First-principles data

Compound & Space group & System & Method & Result \\
\hline
Cs$_{2}$H$_{2}$SSe & #6 & - & WC & calculated direct band gap 2.842 eV \\
alpha-N & Pa-3 & - & MACE-MPA-0+D3(BJ) (machine-learned potential) & average volume per atom 23.0 A^3/atom \\
Lu3Sc3TaO12 & R3 & - & PBEsol & E$_{form}$ -3.38 eV per atom \\
Mo$_{2}$WSi$_{6}$ & #21 & - & PBEsol & softest optical mode frequency at q = 0 (negative if unstable) 169.8 cm⁻¹ \\
TiSiC$_{2}$ & #115 & +0.8% uniaxial strain along [100] & N12-SX & calculated VBM–CBM gap 1.75 eV \\
Ru$_{2}$RhNiAl$_{4}$ & #25 & - & HSE06 & bulk modulus K 208 GPa \\
MoSi & #221 & - & PBEsol & density of states within about 0.2 eV of the Fermi energy 1.158 states/eV per atom; avg. Fermi velocity v$_{F}$ 4.421 10⁵ m/s \\
VPtAl$_{2}$ & #123 & - & PET-OMAD-S (machine-learned potential) & softest optical mode frequency at q = 0 (negative if unstable) 115.2 cm⁻¹ \\